When the initial uptake of (cyclopentadienyl)trimethoxohafnium after the inhibitor (dimethylamino)trimethylsilane (100 Pa; a layer with a one-molecule gap in each cell wherever it stays) on bare Cu(111) versus amorphous SiO2 with 4.1 OH per nm² (precursor at 10 Pa) is calculated with transition-state theory on r2SCAN+rVV10 (no better than guessing on published processes) (remark: this method missed its lab check on sticking probabilities; first steps on ideal surfaces, not a film's selectivity; one patch of a glass that a learned potential made; the limits are for a further step that takes 1 s or no time; the slab has a lower form; this approach missed its lab check on selectivity; uptake on SiO2 is rough), the minimum log10 ratio of the uptake rate on Cu(111) to that on SiO$_{2}$ at 150 °C is -0.2, the minimum log10 ratio of the uptake rate on Cu(111) to that on SiO$_{2}$ at 250 °C is -2.2, the upper limit of log10 of the uptake rate on Cu(111) over that on SiO$_{2}$ at 150 °C is 1.4 and the upper limit of log10 of the uptake rate on Cu(111) over that on SiO$_{2}$ at 250 °C is 1.6.